formula & system & functional & ⁶⁷Zn electric quadrupole coupling e²qQ/h [MHz] & nuclear quadrupole coupling asymmetry η & atomic spin population (Voronoi partitioning) [electrons] & atomic d spin population ρd (PAW sphere) [electrons] \\
\hline
OZn & zinc vacancy, charge -1, spin 1/2, about Cs symmetry, nucleus: Zn with 4 O at 1.89 to 2.02 Å, 5.18 Å from the atom with the most spin, mean of 2 alike & HSE06 hybrid DFT & -17.3 & 0.28 & 0.001 & 0.001 \\